Crystal, Space group, System, Method, avg. transverse strain εT [%]
ordered Cd0.5Zn0.5Se0.5Te0.5, P3m1, uniaxially strained by -0.8% along [11-20], PBEsol, 0.252